* dissociative attachment of a free electron to CrO2Br2 (gas phase, products CrO2Br⁻ and Br): CCSD(T)//ωB97X-D3(BJ) (remark: not checked against measurements; some of this molecule's thresholds have a large triples correction) thermodynamic threshold energy at 0 K -0.65 eV
* reaction Ta(N(CH3)2)2N* → Ta(N(CH3)2)N* + N(CH3)2* on N-terminated ε-TaN(10-11): rev-vdW-DF2 transition-state Ta–N bond length for the bond being broken 3.60 Å, imaginary frequency of the transition state (magnitude, rigid slab) 55 cm^-1, Bader charge on the adsorbate in the transition state (net) -0.93 e, change in forward activation energy on including zero-point energy -0.04 eV
* otherwise saturated Cl/Si(001)-(2×1) surface, reaction GeH3Cl(g) → GeH3* + Cl* (dissociative adsorption) at the two atoms of one dimer (bare Si and bare Si), slab area 2.36 nm² per cell: r²SCAN+rVV10 ZPE correction to the activation energy relative to the adsorbed state -0.02 eV, ΔE_ZPE of the TS, referenced to infinitely separated reactants 0.01 eV, ZPE(adsorbed pre-reaction complex) − ZPE(separated reactants) 0.03 eV, zero-point correction to the reaction energy (from the separated reactants to the product) 0.04 eV
* clean Mo(110), MoCl5 adsorbed on a full inhibitor layer of isopropanol (bound by iPrOH → C3H7O* + ½ H2; 3.9 per nm²), less one molecule per cell,, simulation cell cross-section 1.54 nm²: r²SCAN+rVV10 (remark: not checked against measurements; the inhibitors move aside, over an unknown barrier) adsorption energy of the intact molecule, negative when bound -5.46 eV
* the gas-phase dissociative electron attachment e⁻ + InMe2(CF3) → InMe2⁻ + CF3: CCSD(T)//ωB97X-D3(BJ) (remark: not checked against measurements) thermodynamic threshold energy at 0 K 1.53 eV
* amorphous In-Ga-Zn-O (In:Ga:Zn = 2:1:3), O atom (of a hydroxyl; neighbours Zn at 2.01 Å (which has 4 O), Ga at 2.19 Å (5 O), In at 2.21 Å (6 O); H at 0.980 Å; 0.98 Å from the defect) at interstitial H (charge +1; as a hydroxyl; nearest metals Zn at 2.3 Å, In at 2.3 Å, Zn at 2.4 Å, Ga at 2.7 Å and Zn at 3.0 Å): r2SCAN (remark: such values missed their lab check; a learned potential made the glass) ¹⁷O quadrupolar coupling constant C_Q -4.96 MHz, electric field gradient asymmetry parameter 0.44
* the reaction SiH3OC(CH3)(CHC(CH3)(O))* → acac* + SiH3* on Si-terminated IrSi(011) (axes b < a < c), acac: acetylacetonate: harmonic transition-state theory on RPBE//rev-vdW-DF2 (remark: the path may rise further; it probably has a faster way to split; only an estimate, as no saddle converged; further bonds break past the saddle) log10 kb (s⁻¹ per site, unit coverages) at 300 °C -3.2, log10 of the fraction of gas-phase collisions with the surface that lead to reaction at 300 °C -13.1
* amorphous In-Ga-Zn oxide (In:Ga:Zn = 1:1:4), O atom (bonded to 1 In and 3 Zn; 3.32 Å from the defect) at interstitial H (charge -1; as a hydroxyl; nearest metals Zn at 2.3 Å, In at 2.6 Å, Ga at 2.7 Å, In at 2.8 Å and Ga at 2.8 Å): r2SCAN (remark: not checked against measurements; a learned potential made the glass; it may ionize in a larger cell; metals trap two of the electrons, and in HSE06 such forms are almost never as stable as charge +1; without the cell's charged background, about 0.2 eV higher per unit of positive charge; with the core hole its sign may differ) initial-state O 1s binding energy relative to the average for oxygen in the defect-free film -0.21 eV, O 1s BE shift (initial state only, same atom, defective minus pristine) -0.12 eV
* a-HfO2 with an areal fluorine density of 6.7×10¹⁴ cm⁻², ligand transfer F* + HI → I* + HF, which hands I to a top Hf atom (originally bonded to 5 F and 1 O), 1.19 nm^2 surface supercell: r²SCAN+rVV10 (remark: one patch of a glass that a learned potential made; the saddle covers only part of the step; the surface is metastable, as it has a lower form) q_Bader(F, reacting atom) at the TS -0.75 e, q_Bader(H, reacting atom) at the TS 0.28 e, q_Bader(I, reacting atom) at the TS -0.21 e
* SiO2 (amorphous, dried, strained and exposed Si, free OH: 1.4/nm²), F atom (bonded to Hf, and to Si of the surface) of intact adsorbed HfF4, coverage 0.69 × 10¹⁴ cm⁻²: PBEsol ΔSCF on r²SCAN+rVV10 geometries (remark: its lab check passed, but had no case like this; one small patch, and a learned potential made the glass; the surface is metastable, as it has a lower form; partly dissociated, with a bond stretched by over 18%; at best metastable, as a reacted form is lower) F 1s binding energy (referenced to the vacuum level of the adsorbate-free surface, calibrated to one measured line) 692.69 eV
* Pt(MeCp)Me3 adsorbed on bare monoclinic ZrO2(-111), coverage 0.75 per nm², intact: RPBE-D3//r²SCAN+rVV10 (remark: not checked against measurements) ΔE_ads (negative means binding) -0.95 eV
* the reaction 27/2 NiSi(s) + NiCp(NO)(g) → 29/4 Ni2Si(s) + 1/4 Si3N4(s) + 1/2 SiO2(s) + 5 SiC(s) + 5/2 H2(g): RPBE//rev-vdW-DF2 (remark: this method missed its lab check, putting depositions too far uphill) reaction energy (electronic) -5.87 eV, free energy change of the reaction at 200 °C, 1 bar of each gas -6.66 eV, free energy change of the reaction at 300 °C, 1 bar of each gas -6.74 eV, free energy change of the reaction at 400 °C, 1 bar of each gas -6.80 eV
* anatase TiO2 with 1 Al for Ti and 1 Sb for Ti in 8 formula units, lowest arrangement found, stress-free, space group P-42m, the ideal anatase cell's axes a ≤ b: PBEsol (remark: not checked against measurements) a-axis length 3.763 Å, b lattice parameter 3.763 Å, cell length c 9.671 Å, Vf.u. 34.24 Å³
* 4H-SiC(0001), with one OH on each top Si atom, surface O atom (bonded to H, and to O of the adsorbate; accepting an H bond from O, donating an H bond to O; 0.9 Å above the adsorbate-free surface's top heavy atom) beside reacted atomic O (turned into HO2 (with OH from the slab, on Si)), coverage 1.02 per nm²: r²SCAN on r²SCAN+rVV10 geometries (remark: an idealized termination; other products may be lower; less sure, as electrons probably drifted into a level that the hole pulls down) O Bader charge (core-hole state, incl. hole charge) -0.62 e
* (3-aminopropyl)triethoxysilane adsorbed on Ru(0001), with a full layer of H in fcc hollows, coverage 0.63 per nm², reacted: SiC9H24NO3 (with H from the surface, unbound): r²SCAN+rVV10 (remark: not checked against measurements; other products may be lower) energy of reactive adsorption from the gas phase, negative for exothermic adsorption -1.42 eV
* gaseous Bi(NMe2)2⁻, singlet, anion of: bis(dimethylamido)bismuth: ωB97X-D3(BJ) zero-point vibrational energy 4.385 eV